DFT results

4H-SiC, Pd incorporated on the Si sublattice (Pd_Si), 4H polytype, charge +1, spin 1/2, on the hexagonal site of Si, about C3v symmetry, nucleus: Si with 4 C at 1.87 to 1.88 Å, 5.01 Å from the atom with the most spin, mean of 3 alike by r²SCAN on HSE06 geometries (remark: the isotropic part lacks core polarization) -> ²⁹Si a_iso -13.1 MHz, b(²⁹Si) (A∥ = a + 2b) -1.36 MHz
c-Si, defect pair of the Si self-interstitial and a substitutional Bi impurity (Siᵢ–Bi_Si), charge 0, spin 1/2, about Cs symmetry, nucleus: Si with 4 Si at 2.29 to 2.36 Å, 3.69 Å from the atom with the most spin, mean of 2 alike by r²SCAN on HSE06 geometries (remark: the isotropic part lacks core polarization) -> ²⁹Si a_iso -35.1 MHz, b(²⁹Si) (A∥ = a + 2b) -1.59 MHz